Simulation summary

Crystal & Space group & Method & Calculated band gap [eV] \\
\hline
monoclinic LuAcNa$_{2}$S$_{4}$ & P2/m & DFT (PBEsol) & 2.29 \\